DFT results

| compound | system | theory | remark | result |
|---|---|---|---|---|
| uncovered (110) face of tungsten | surface W atom (bonded to 10 W, and to Cl of the adsorbate; 0.1 Å above the adsorbate-free surface's top heavy atom; one of 2 alike) beside the adsorbed product of the step MoO2Cl2 → MoOCl2* + O*, coverage 0.88 per nm² | PBEsol ΔSCF on r2SCAN+rVV10 geometries | its lab check passed, but had no case like this; the product may have lower forms | binding energy E<sub>b</sub> of the tungsten 4f7/2 level with respect to the Fermi energy after calibration to one experimental line 31.26 eV; ΔE<sub>B</sub>(W 4f7/2) relative to the substrate line -0.14 eV |
| orthorhombic Hf<sub>0.5</sub>Zr<sub>0.5</sub>O<sub>2</sub> sandwiched between W(001) electrodes with 6.0 additional O atoms/nm² | W atom (bonded to 1 H at 1.97 Å, 2 O at 2.00 to 2.60 Å and 6 W at 2.68 to 3.29 Å; bonded to the added H; in the electrode's outer plane that the polarization points towards) at H on O's site (1.1 Å outside the electrode's outer plane that the polarization points towards) in a stack | PBEsol ΔSCF on r2SCAN geometries | atoms' shifts narrowly missed their lab check; one small model of the interface; the stack has a lower, rebuilt form; includes a wider rearrangement of the stack | binding energy of the tungsten 4f7/2 core level from the Fermi energy, calibrated using one experimental line 31.33 eV; W 4f XPS chemical shift from the mean line of the electrode interior in the defect-free stack 0.28 eV; initial-state part of ΔE<sub>B</sub>(W 4f) w.r.t. the mean E<sub>B</sub> of interior electrode sites with the defect absent 0.45 eV; screening contribution to the W 4f binding-energy shift, referenced to the average inside the electrode of the defect-free stack -0.17 eV |
| β-Si3N4(0001) with 6.0 NH2 and 6.0 NH per nm² | W atom (in C6O6W; bonded to 6 C) of reacted W(CO)6 (turned into C6H2NO6W (with NH2 from the slab, on Si)), coverage 0.67 per nm² | HSE06 ΔSCF on r2SCAN+rVV10 geometries | its lab check passed, but had no case like this; its calibration, in a metal, may not carry over; other products may be lower; less sure for a transition metal in a compound | W 4f7/2 XPS binding energy referred to the vacuum level of the surface before adsorption and calibrated to a single measured peak 35.41 eV |
| W(110)/amorphous HfO<sub>2</sub>/W(110) with an excess of 6.2 O atoms nm⁻² | mean line of the regular W atoms inside the electrode in a stack | r2SCAN ΔSCF | one small model of the interface; the stack has a lower, rebuilt form | binding energy of the tungsten 4f7/2 core level from the Fermi energy, calibrated using one experimental line 31.08 eV |
| uncovered (111) face of copper | W atom (bonded to 6 C) of intact adsorbed W(CO)6, coverage 1.14 per nm² | r2SCAN ΔSCF on r2SCAN+rVV10 geometries | its lab check passed, but had no case like this; its calibration, in a metal, may not carry over; at best metastable, as a reacted form is lower; less sure for a transition metal in a compound | binding energy E<sub>b</sub> of the tungsten 4f7/2 level with respect to the Fermi energy after calibration to one experimental line 31.94 eV |
| silanol-terminated SiO<sub>2</sub> (α-cristobalite, (101) face) with 4.9 single ≡Si–OH sites per nm² | W atom (in F4H2NW; bonded to 4 F and N, and to O of the surface) of the adsorbed product of the step O-WF5* + NH3 → O-WF4(NH2)* + HF (earlier: WF6 binds at O-H and loses F as HF), coverage 0.61 per nm² | PBEsol ΔSCF on r2SCAN+rVV10 geometries | its lab check passed, but had no case like this; its calibration, in a metal, may not carry over; the product may have lower forms; less sure, as electrons probably drifted into a level that the hole pulls down; functionals disagree widely; less sure for a transition metal in a compound | W 4f7/2 XPS binding energy referred to the vacuum level of the surface before adsorption and calibrated to a single measured peak 42.33 eV |
| bare Ru(0001) | W atom (bonded to 5 Cl, and to 3 Ru of the surface) of intact adsorbed WCl5, coverage 0.99 per nm² | RPBE ΔSCF on r2SCAN+rVV10 geometries | its lab check passed, but had no case like this; its calibration, in a metal, may not carry over; at best metastable, as a reacted form is lower; about the mean of a spin-split line; less sure for a transition metal in a compound | binding energy E<sub>b</sub> of the tungsten 4f7/2 level with respect to the Fermi energy after calibration to one experimental line 32.02 eV |
| gaseous tetrafluorooxotungsten (WOF4) | W atom (bonded to O and 4 F), isolated molecule | r2SCAN ΔSCF on r2SCAN+rVV10 geometries | its lab check passed, but lacked some of these elements; its calibration, in a metal, may not carry over; functionals disagree widely; less sure for a transition metal in a compound | vacuum-referenced W 4f7/2 core-level binding energy calibrated against one experimental peak 44.68 eV |